NpOTe (space group P4/nmm) | DFT (r2SCAN) | mass density: 9.20 g cm⁻³ | formation energy with respect to competing phases: -14 meV atom⁻¹ | E_coh per atom: 5.64 eV per atom | DOS at EF: 0.03 per eV per atom
(Nb, F) co-doped WS2–30% MoS2 (10^20.7 cm⁻³ Nb, 10^18 cm⁻³ F) annealed at 550 °C after growth at 900 °C in 10^−4 bar of hydrogen at anion share 1 | VASP (PBEsol with hybrid band edges) (remark: hydrogen from H2 or its compound with the anion, whichever gives it the lower chemical potential; an upper limit) | log10 concentration at the solubility limit (at./cm³): 10.00
(01-11) Hf2PON surface (space group P3m1) | DFT (r2SCAN) (remark: may be polar) | specific surface energy: 1.13 J/m^2
LuTeBr (space group P21/m) | r2SCAN+D4 | mean atomic volume: 34.3 Å3/atom